Computed values

Pb4CdTe5 [Immm, orthorhombic] by hybrid DFT (HSE06) => formation energy -0.44 eV/atom